Simulation summary

Calculations on Si on N's site next to Ti on Si's site in β-Si3N4 in P63/m (in its lowest form at each charge) with DD-r2SCAN (remark: the spin is unsure; the supercell may bias an open shell's anisotropy; not checked against measurements) yield a lowest principal value of the elastic dipole tensor for q = +2, EF = E_VBM (positive = expansive) of -2.4 eV, an intermediate principal value of the elastic dipole tensor (positive = expansive) for charge state +2, Fermi level at the VBM of 0.6 eV and a highest elastic dipole principal value for the defect with charge +2, Fermi level at the top of the valence band (expansion positive) of 17.0 eV.